{"formula": "initially bare Cu(110), after adsorbing 8.4 I per nm²", "case": "reaction I(g) → I(surface), 0.72 nm² cell", "xc": "RPBE//r2SCAN+rVV10", "remark": "r2SCAN+rVV10 missed its lab check; a rebuilt layer, which a real surface needn't reach", "cumulative average reaction energy up to this coverage, starting from zero [eV]": -1.84}
{"formula": "zircon-type ZrSiO₄", "case": "complex of F at the O position and a H interstitial (F_O–Hᵢ), C1 geometry, q = -1", "xc": "PBEsol at r2SCAN's lattice", "d(H–Si) at the defect [angstrom]": 1.493, "d(F–Si) at the defect [angstrom]": 1.970}
{"formula": "Si₂N₂O", "sg": "Cmc2₁", "case": "B at the Si position (BSi), charge +1, spin 1, about C1 symmetry, nucleus: N with 1 B at 1.63 Å and 2 Si at 1.82 Å, with the most spin", "xc": "PBEsol on HSE06 geometries", "isotropic part of the nitrogen-14 hyperfine tensor [MHz]": 8.56, "¹⁴N anisotropic hyperfine constant b (A∥ = a + 2b) [MHz]": 13.2, "CQ(¹⁴N) [MHz]": 1.81, "net spin within the atom's Voronoi cell [electrons]": 0.566}
{"formula": "gaseous Ir(C2H4)2", "case": "name: bis(ethylene)iridium", "xc": "PBE0-D3(BJ)//ωB97X-D3(BJ)", "remark": "not checked against measurements; a ground state's spin is unsure; the ion may have a lower form", "adiabatic IE [eV]": 7.43}
{"formula": "a Si dangling bond (backed by two N and one O) with added OH near the interface of Si4O5N2 on Si(001)", "case": "1.9 Å into the amorphous Si4O5N2 from interface 1", "xc": "HSE06", "remark": "one site in one model; the site was built around H, so may be tight; a lower structure may be missing; not checked against measurements", "EB vs. free OH radical, positive if bound, constant charge 0 [eV]": 5.58, "binding energy (positive if bound) relative to a free OH radical (Fermi level at the VBM of Si) [eV]": 4.45, "binding energy (positive if bound) relative to a free OH radical (Fermi level at mid-gap of Si) [eV]": 5.01, "binding energy (positive if bound) relative to a free OH radical (Fermi level at the CBM of Si) [eV]": 5.58}
{"formula": "interstitial H in amorphous In-Ga-Zn oxide (In:Ga:Zn = 4:1:1)", "case": "mean over 9 sites with 3 In around the hydroxyl's O, Fermi level at the conduction band minimum, against ½H2", "xc": "HSE06", "remark": "a learned potential made the glass; not checked against measurements", "formation energy of the defect in the +1 charge state [eV]": -0.90}
{"formula": "Al in place of one Si atom 2.5 Å below the Si-terminated tetragonal MoSi2(112) surface", "xc": "rev-vdW-DF2", "remark": "this method missed its lab check on pure metals", "reaction energy ΔE for host + Al(s) → Al-substituted host + Si(s) [eV]": 0.19, "energy change on moving the impurity to this site from an equivalent site 4.4 Å below the surface [eV]": 0.02}
{"formula": "non-crystalline Al₂O₃ with 7.2 surface OH groups per square nanometer", "case": "reaction [C5H7O2]* + Mo(PhEt)2 → [C5H7O2]Mo(PhEt)* + PhEt (Mo(PhEt)2 = bis(ethylbenzene)molybdenum) at a full inhibitor layer of acetylacetone (enol) (bound by Hacac + OH* → C5H7O2* + H2O; 3.6 per nm²), 10 Pa gas pressure, 1.11 nm² cell", "xc": "transition-state theory on r2SCAN+rVV10", "remark": "not checked against measurements; crowded by its periodic images; from a constrained structure, not a true saddle; one patch of a glass that a learned potential made; the slab has a lower form; the top may be a constrained point on the way into the layer; the true top may be higher; with estimated vibrations", "log10 of the net rate per site in s⁻¹ at 150 °C, for this reaction in the absence of competing ones": -22.8, "log10 of the net rate per site in s⁻¹ at 250 °C, for this reaction in the absence of competing ones": -18.9, "log10 of the net rate per site in s⁻¹ at 350 °C, for this reaction in the absence of competing ones": -16.2}
{"formula": "two-atom system of uncharged Sb and Os in free space", "case": "lowest state identified, atoms colliding head-on, vs. initial relative kinetic energy", "xc": "scalar-relativistic Hartree-Fock", "remark": "not checked against measurements", "turning-point distance for a collision energy of 1000 eV [angstrom]": 0.754, "turning-point distance for a collision energy of 3000 eV [angstrom]": 0.555}
{"formula": "interstitial H in a non-crystalline In-Ga-Zn mixed oxide (In:Ga:Zn = 5:1:6 by moles of metal)", "case": "simulation cell of 162 atoms, sample ID 5, Fermi level at the conduction band bottom, energies vs. ½H₂", "xc": "DD-PBE0", "remark": "a learned potential made the glass; the activation energy is too high, to judge by measurements", "E_form,min + E_mig (long-range), charge +1 [eV]": 0.30}
{"formula": "densified amorphous SiO2", "case": "reaction Si-O + HF → Si-F + H-O of one molecule with one Si-O bond, at one 1.63 Å bond picked as typical, with the attacked Si bonded to 4 O, and the leaving O to 2 Si at an angle of 148° to the bond, in the product", "xc": "r2SCAN+rVV10", "remark": "the glass is a bond-switching model", "Si–O distance for the scissile bond (attacked to departing atom) [angstrom]": 2.73, "d(Si–F) between the attacked atom and the F from the molecule [angstrom]": 1.60, "distance between the F of the molecule and the transferred H [angstrom]": 2.32, "interatomic distance between the departing O and the migrating H [angstrom]": 0.98}
{"formula": "peroxide defect formed by hole self-trapping (charge state +2) in a-InGaZnO₄ (cooling rate 270 K/ps)", "case": "within a few Å of a VBM O site, initial bond lengths: O–Ga 1.82 Å, O–Zn 1.86 Å, O–In 2.24 Å", "xc": "DD-PBE0", "remark": "a learned potential made the glass; not checked against measurements, and a related check on crystals missed; one site in one model", "trap depth Ec − Et (+2/0) [eV]": 2.31, "trap level Et − Ev (+2/0) [eV]": 1.26}
{"formula": "m-HfO₂", "case": "C at the O position (CO), charge +4, on the O site with 3 Hf at 2.04 to 2.14 Å, atom: Hf with 6 O at 2.07 to 2.22 Å and 1 C at 2.38 Å, 2.2 Å from the defect", "xc": "r2SCAN ΔSCF", "remark": "such values missed their lab check, which had only other elements; the frozen core may make Hf's shifts 10 to 20% too large", "Hf 4f core-level binding energy shift from the defect-free crystal [eV]": 0.67, "initial-state Hf 4f binding-energy shift with respect to the pristine crystal [eV]": 0.71, "final-state contribution to the Hf 4f core-level shift relative to the perfect crystal [eV]": -0.04}
{"formula": "β-ZrF₄(100) surface", "case": "reaction Zr(NH2)3* + F* → Zr vacancy + ZrF(NH2)3(g) at a top Zr atom (originally bonded to 6 F), lateral cell area of 1.54 nm²", "xc": "rev-vdW-DF2//r2SCAN+rVV10", "remark": "not checked against measurements; a state may be metastable", "desorption energy (E_des) of the etch product [eV]": 3.59}
{"formula": "AlN(0001) with 0.75 ML NH₂ + 0.25 ML NH₃ on the surface Al atoms", "case": "reaction MoCl5 → MoCl4(NH)* + Cl* (in which its Mo-Cl bond parts, with what it took from the surface in brackets), lateral cell area: 1.00 nm²", "xc": "rev-vdW-DF2//r2SCAN+rVV10", "remark": "not checked against measurements; other bonds change too; the polar slab has an unscreened field", "energy change from isolated reactants to adsorbed products, surface annealed [eV]": -2.51}
{"formula": "the gas-phase dissociation WF5(NEt2) → WF5 + NEt2", "xc": "B2GP-PLYP-D3(BJ)//ωB97X-D3(BJ)", "remark": "not checked against measurements", "bond dissociation energy (BDE) at 0 K [eV]": 3.40}